Simulation summary

vapor-phase protonolysis of Ti(CH3CH(CH3)O)4 with HCOOH, yielding Ti(CH3CH(CH3)O)3(HCOO) + CH3CH(CH3)OH by transition-state theory with Eckart tunneling on ωB97M-V//ωB97X-D3(BJ) (remark: this method missed its lab check on rates; overstated, as the saddle lies below the reactants) => log10 rate constant (cm3 molecule-1 s-1, 100 °C, high-P limit) -9.5, log10 rate constant (cm3 molecule-1 s-1, 200 °C, high-P limit) -9.5, log10 rate constant (cm3 molecule-1 s-1, 300 °C, high-P limit) -10.0, log10 rate constant (cm3 molecule-1 s-1, 400 °C, high-P limit) -10.6
RuOF4(g) + (CH3)3CNH2(g) → RuO((CH3)3CNH)F3(g) + HF(g) by transition-state theory with Eckart tunneling on PBE0-D3(BJ)//ωB97X-D3(BJ) (remark: the same calculation in ωB97M-V missed its lab check on rates; overstated, as the saddle lies below the reactants) => log10 rate constant (cm3 molecule-1 s-1, 100 °C, high-P limit) -9.5, log10 rate constant (cm3 molecule-1 s-1, 200 °C, high-P limit) -9.9, log10 rate constant (cm3 molecule-1 s-1, 300 °C, high-P limit) -10.6, log10 rate constant (cm3 molecule-1 s-1, 400 °C, high-P limit) -11.2
gas-phase protolysis Mo(CH2CHCH2)Cp(CO)2 + HBr → MoCpBr(CO)2 + CH3CHCH2 by transition-state theory with Eckart tunneling on r2SCAN-D4//ωB97X-D3(BJ) (remark: the same calculation in ωB97M-V missed its lab check on rates) => log10 rate constant (cm3 molecule-1 s-1, 100 °C, high-P limit) -20.4, log10 rate constant (cm3 molecule-1 s-1, 200 °C, high-P limit) -19.0, log10 rate constant (cm3 molecule-1 s-1, 300 °C, high-P limit) -18.0, log10 rate constant (cm3 molecule-1 s-1, 400 °C, high-P limit) -17.3
silylation channel of the gas-phase WO2Cl2 + SiH2Cl2 reaction leading to WO2(SiHCl2)Cl + HCl by transition-state theory with Eckart tunneling on CCSD(T)//ωB97X-D3(BJ) (remark: not checked against measurements; its basis overbinds saddles with such heavy atoms, so the barrier is probably too low) => log10 rate constant (cm3 molecule-1 s-1, 100 °C, high-P limit) -39.1, log10 rate constant (cm3 molecule-1 s-1, 200 °C, high-P limit) -33.9, log10 rate constant (cm3 molecule-1 s-1, 300 °C, high-P limit) -30.5, log10 rate constant (cm3 molecule-1 s-1, 400 °C, high-P limit) -28.1
Pt(CH2CHCH2)2 + SiH4 → PtH(CH2CHCH2)2(SiH3) (gas phase, oxidative addition) by transition-state theory with Eckart tunneling on PW6B95-D3(BJ)//ωB97X-D3(BJ) (remark: the same calculation in ωB97M-V missed its lab check on rates; may be far slower at low pressure) => log10 rate constant (cm3 molecule-1 s-1, 100 °C, high-P limit) -18.5, log10 rate constant (cm3 molecule-1 s-1, 200 °C, high-P limit) -17.3, log10 rate constant (cm3 molecule-1 s-1, 300 °C, high-P limit) -16.5, log10 rate constant (cm3 molecule-1 s-1, 400 °C, high-P limit) -15.9
protonolysis reaction Mo(CH2CHCH2)4(g) + HCl(g) → Mo(CH2CHCH2)3Cl(g) + CH3CHCH2(g) by transition-state theory with Eckart tunneling on ωB97M-V//ωB97X-D3(BJ) (remark: this method missed its lab check on rates) => log10 rate constant (cm3 molecule-1 s-1, 100 °C, high-P limit) -25.0, log10 rate constant (cm3 molecule-1 s-1, 200 °C, high-P limit) -22.4, log10 rate constant (cm3 molecule-1 s-1, 300 °C, high-P limit) -20.7, log10 rate constant (cm3 molecule-1 s-1, 400 °C, high-P limit) -19.5
the gas-phase ligand exchange TaH2Cl3 + SiH4 → TaH3Cl2 + SiH3Cl by transition-state theory with Eckart tunneling on ωB97M-V//ωB97X-D3(BJ) (remark: not checked against measurements) => log10 rate constant (cm3 molecule-1 s-1, 100 °C, high-P limit) -24.5, log10 rate constant (cm3 molecule-1 s-1, 200 °C, high-P limit) -22.1, log10 rate constant (cm3 molecule-1 s-1, 300 °C, high-P limit) -20.6, log10 rate constant (cm3 molecule-1 s-1, 400 °C, high-P limit) -19.4
gas-phase silylation ScCp2Cl + SiH4 → Sc(SiH3)CpCl + CpH by transition-state theory with Eckart tunneling on r2SCAN-D4//ωB97X-D3(BJ) (remark: not checked against measurements) => log10 rate constant (cm3 molecule-1 s-1, 100 °C, high-P limit) -37.6, log10 rate constant (cm3 molecule-1 s-1, 200 °C, high-P limit) -31.2, log10 rate constant (cm3 molecule-1 s-1, 300 °C, high-P limit) -26.9, log10 rate constant (cm3 molecule-1 s-1, 400 °C, high-P limit) -24.1
gas-phase ligand-exchange reaction AlH(CH3)Cl + SiH4 → AlH2Cl + SiH3CH3 by transition-state theory with Eckart tunneling on ωB97M-V//ωB97X-D3(BJ) (remark: not checked against measurements) => log10 rate constant (cm3 molecule-1 s-1, 100 °C, high-P limit) -28.9, log10 rate constant (cm3 molecule-1 s-1, 200 °C, high-P limit) -25.7, log10 rate constant (cm3 molecule-1 s-1, 300 °C, high-P limit) -23.6, log10 rate constant (cm3 molecule-1 s-1, 400 °C, high-P limit) -22.1
gas-phase ligand exchange Ir(Me-amd)(CO)2 + AlH3 → IrH(CO)2 + AlH2(Me-amd), Me-amd: N,N'-dimethylacetamidinate by transition-state theory with Eckart tunneling on PBE0-D3(BJ)//ωB97X-D3(BJ) (remark: not checked against measurements; in ωB97M-V at 300 °C it's limited by collisions, so only an upper bound; one step's saddle wasn't found in DFT; part of the path wasn't followed, so the barrier may be higher; overstated, as the saddle lies below the reactants; the pair may be trapped as a complex) => log10 rate constant (cm3 molecule-1 s-1, 100 °C, high-P limit) -9.4, log10 rate constant (cm3 molecule-1 s-1, 200 °C, high-P limit) -9.3, log10 rate constant (cm3 molecule-1 s-1, 300 °C, high-P limit) -9.3, log10 rate constant (cm3 molecule-1 s-1, 400 °C, high-P limit) -9.2
Al(N(CH3)2)3 + Si2H6 → Al(N(CH3)2)2(SiH3) + SiH3N(CH3)2 (silylation, gas phase) by transition-state theory with Eckart tunneling on PW6B95-D3(BJ)//ωB97X-D3(BJ) (remark: not checked against measurements) => log10 rate constant (cm3 molecule-1 s-1, 100 °C, high-P limit) -21.5, log10 rate constant (cm3 molecule-1 s-1, 200 °C, high-P limit) -20.2, log10 rate constant (cm3 molecule-1 s-1, 300 °C, high-P limit) -19.3, log10 rate constant (cm3 molecule-1 s-1, 400 °C, high-P limit) -18.6
protonolysis reaction TaF5(g) + PH3(g) → Ta(PH2)F4(g) + HF(g) by transition-state theory with Eckart tunneling on PBE0-D3(BJ)//ωB97X-D3(BJ) (remark: the same calculation in ωB97M-V missed its lab check on rates) => log10 rate constant (cm3 molecule-1 s-1, 100 °C, high-P limit) -28.6, log10 rate constant (cm3 molecule-1 s-1, 200 °C, high-P limit) -25.3, log10 rate constant (cm3 molecule-1 s-1, 300 °C, high-P limit) -23.1, log10 rate constant (cm3 molecule-1 s-1, 400 °C, high-P limit) -21.6
gas-phase protonolysis CpIn + N2H4 → In(NH2NH) + CpH by transition-state theory with Eckart tunneling on CCSD(T)//ωB97X-D3(BJ) (remark: the same calculation in ωB97M-V missed its lab check on rates; its basis overbinds saddles with such heavy atoms, so the barrier is probably too low) => log10 rate constant (cm3 molecule-1 s-1, 100 °C, high-P limit) -29.1, log10 rate constant (cm3 molecule-1 s-1, 200 °C, high-P limit) -25.7, log10 rate constant (cm3 molecule-1 s-1, 300 °C, high-P limit) -23.6, log10 rate constant (cm3 molecule-1 s-1, 400 °C, high-P limit) -22.0
the gas-phase protolysis RuF5 + (CH3)2NNH2 → Ru(CH3N(CH3)NH)F4 + HF by transition-state theory with Eckart tunneling on PBE0-D3(BJ)//ωB97X-D3(BJ) (remark: the same calculation in ωB97M-V missed its lab check on rates; in ωB97M-V at 300 °C it's limited by collisions, so only an upper bound; needs a change of spin, so may be far slower; overstated, as the saddle lies below the reactants) => log₁₀ k_∞(100 °C) on the quartet PES (k_∞ in cm³ molecule⁻¹ s⁻¹) -9.5, log₁₀ k_∞(200 °C) on the quartet PES (k_∞ in cm³ molecule⁻¹ s⁻¹) -9.4, log₁₀ k_∞(300 °C) on the quartet PES (k_∞ in cm³ molecule⁻¹ s⁻¹) -9.4, log₁₀ k_∞(400 °C) on the quartet PES (k_∞ in cm³ molecule⁻¹ s⁻¹) -9.4
the gas-phase protolysis Ga(CH3)2I + HI → Ga(CH3)I2 + CH4 by transition-state theory with Eckart tunneling on ωB97M-V//ωB97X-D3(BJ) (remark: this method missed its lab check on rates) => log10 rate constant (cm3 molecule-1 s-1, 100 °C, high-P limit) -19.7, log10 rate constant (cm3 molecule-1 s-1, 200 °C, high-P limit) -18.3, log10 rate constant (cm3 molecule-1 s-1, 300 °C, high-P limit) -17.4, log10 rate constant (cm3 molecule-1 s-1, 400 °C, high-P limit) -16.7
homogeneous gas reaction AlCl3 + GeH3 → AlCl2 + GeH3Cl (abstraction route) by transition-state theory with Eckart tunneling on PW6B95-D3(BJ)//ωB97X-D3(BJ) => log10 rate constant (cm3 molecule-1 s-1, 100 °C, high-P limit) -20.8, log10 rate constant (cm3 molecule-1 s-1, 200 °C, high-P limit) -19.0, log10 rate constant (cm3 molecule-1 s-1, 300 °C, high-P limit) -17.8, log10 rate constant (cm3 molecule-1 s-1, 400 °C, high-P limit) -17.0
protonolysis reaction GeH3OCH3(g) + CH3OH(g) → GeH2(OCH3)2(g) + H2(g) by transition-state theory with Eckart tunneling on PBE0-D3(BJ)//ωB97X-D3(BJ) (remark: the same calculation in ωB97M-V missed its lab check on rates) => log10 rate constant (cm3 molecule-1 s-1, 100 °C, high-P limit) -32.9, log10 rate constant (cm3 molecule-1 s-1, 200 °C, high-P limit) -29.1, log10 rate constant (cm3 molecule-1 s-1, 300 °C, high-P limit) -26.5, log10 rate constant (cm3 molecule-1 s-1, 400 °C, high-P limit) -24.7
gas-phase insertion pathway from VCl4 + SiF2 to V(SiClF2)Cl3 by transition-state theory with Eckart tunneling on CCSD(T)//ωB97X-D3(BJ) (remark: the same calculation in ωB97M-V missed its lab check on rates; overstated, as the saddle lies below the reactants; may be far slower at low pressure; its basis overbinds saddles with such heavy atoms, so the barrier is probably too low) => log10 rate constant (cm3 molecule-1 s-1, 100 °C, high-P limit) -13.9, log10 rate constant (cm3 molecule-1 s-1, 200 °C, high-P limit) -13.9, log10 rate constant (cm3 molecule-1 s-1, 300 °C, high-P limit) -13.8, log10 rate constant (cm3 molecule-1 s-1, 400 °C, high-P limit) -13.8
protonolysis reaction SiH2F2(g) + H2(g) → SiH3F(g) + HF(g) by transition-state theory with Eckart tunneling on r2SCAN-D4//ωB97X-D3(BJ) (remark: the same calculation in ωB97M-V missed its lab check on rates) => log10 rate constant (cm3 molecule-1 s-1, 100 °C, high-P limit) -44.4, log10 rate constant (cm3 molecule-1 s-1, 200 °C, high-P limit) -37.5, log10 rate constant (cm3 molecule-1 s-1, 300 °C, high-P limit) -33.0, log10 rate constant (cm3 molecule-1 s-1, 400 °C, high-P limit) -29.9
protonolysis reaction W(OH)2F4(g) + H2O(g) → W(OH)3F3(g) + HF(g) by transition-state theory with Eckart tunneling on ωB97M-V//ωB97X-D3(BJ) (remark: this method missed its lab check on rates) => log10 rate constant (cm3 molecule-1 s-1, 100 °C, high-P limit) -23.0, log10 rate constant (cm3 molecule-1 s-1, 200 °C, high-P limit) -21.3, log10 rate constant (cm3 molecule-1 s-1, 300 °C, high-P limit) -20.2, log10 rate constant (cm3 molecule-1 s-1, 400 °C, high-P limit) -19.5
the gas-phase oxidative addition RhCl(CO) + PH3 → RhH(PH2)Cl(CO) by transition-state theory with Eckart tunneling on PBE0-D3(BJ)//ωB97X-D3(BJ) (remark: the same calculation in ωB97M-V missed its lab check on rates; in ωB97M-V at 300 °C it's limited by collisions, so only an upper bound; needs a change of spin, so may be far slower; another path, which needs no crossing of spins, may set the rate; overstated, as the saddle lies below the reactants; may be far slower at low pressure) => log10 of the high-pressure-limit rate constant (cm³ molecule⁻¹ s⁻¹) for the singlet pathway at 100 °C -9.4, log10 of the high-pressure-limit rate constant (cm³ molecule⁻¹ s⁻¹) for the singlet pathway at 200 °C -9.3, log10 of the high-pressure-limit rate constant (cm³ molecule⁻¹ s⁻¹) for the singlet pathway at 300 °C -9.3, log10 of the high-pressure-limit rate constant (cm³ molecule⁻¹ s⁻¹) for the singlet pathway at 400 °C -9.3
homogeneous gas reaction SiHCl3 + GeH3 → SiHCl2 + GeH3Cl (abstraction route) by transition-state theory with Eckart tunneling on r2SCAN-D4//ωB97X-D3(BJ) => log10 rate constant (cm3 molecule-1 s-1, 100 °C, high-P limit) -22.1, log10 rate constant (cm3 molecule-1 s-1, 200 °C, high-P limit) -20.0, log10 rate constant (cm3 molecule-1 s-1, 300 °C, high-P limit) -18.7, log10 rate constant (cm3 molecule-1 s-1, 400 °C, high-P limit) -17.7
RhH(PF3)3 + SiH4 → RhH2(SiH3)(PF3)3 (gas phase, oxidative addition) by transition-state theory with Eckart tunneling on ωB97M-V//ωB97X-D3(BJ) (remark: this method missed its lab check on rates; a far lower saddle may exist; overstated, as the saddle lies below the reactants; may be far slower at low pressure) => log10 rate constant (cm3 molecule-1 s-1, 100 °C, high-P limit) -9.5, log10 rate constant (cm3 molecule-1 s-1, 200 °C, high-P limit) -9.9, log10 rate constant (cm3 molecule-1 s-1, 300 °C, high-P limit) -10.5, log10 rate constant (cm3 molecule-1 s-1, 400 °C, high-P limit) -10.9
the gas-phase abstraction HfF4 + GeH3 → HfF3 + GeH3F by transition-state theory with Eckart tunneling on PW6B95-D3(BJ)//ωB97X-D3(BJ) (remark: not checked against measurements; strong spin-orbit coupling is left out) => log10 rate constant (cm3 molecule-1 s-1, 100 °C, high-P limit) -26.5, log10 rate constant (cm3 molecule-1 s-1, 200 °C, high-P limit) -23.0, log10 rate constant (cm3 molecule-1 s-1, 300 °C, high-P limit) -21.0, log10 rate constant (cm3 molecule-1 s-1, 400 °C, high-P limit) -19.7